compound, theory, remark, BDE at 0 K [eV]
gas-phase dissociation SeH(NHMe) → SeH + NHMe, r2SCAN-D4//ωB97X-D3(BJ), not checked against measurements, 2.01
gas-phase VF homolysis to V and F, B2GP-PLYP-D3(BJ)//ωB97X-D3(BJ), not checked against measurements; a ground state's spin is unsure, 5.47
removal of one chlorine atom from an isolated WF₃Cl₂ molecule to leave WF₃Cl, B2GP-PLYP-D3(BJ)//ωB97X-D3(BJ), not checked against measurements; a ground state's spin is unsure, 3.42
gas-phase dissociation HfCp(NMe2)2 → HfCp(NMe2) + NMe2, ωB97M-V//ωB97X-D3(BJ), not checked against measurements; spin-contaminated, 3.87